First-principles data

[r²SCAN with hybrid band edges] a-Ca0.5La0.5O1.07N0.12/4H-SiC heterojunction (remark: a learned potential made the glass): valence band offset (VBO, barrier for holes) = 0.857 eV
[r²SCAN with hybrid band edges] a-Ca2Y2O5/4H-SiC heterojunction (remark: a learned potential made the glass): valence band offset (VBO, barrier for holes) = 2.33 eV